Simulation summary

formula	system	theory	remark	C_Q(¹⁷O) [MHz]
amorphous InGaZnO4 of low density (5.24 g/cm³)	O atom (bonded to 1 In, 1 Ga and 1 Zn; 3.05 Å from the defect) at interstitial H (charge -1; as a hydroxyl; nearest metals Ga at 2.4 Å, Zn at 2.5 Å, Ga at 3.1 Å, Ga at 3.6 Å and Zn at 3.6 Å)	LAK on r2SCAN geometries	such values missed their lab check; a learned potential made the glass; it may ionize in a larger cell; metals trap two of the electrons, and in HSE06 such forms are almost never as stable as charge +1; includes a lasting rearrangement of the glass	5.16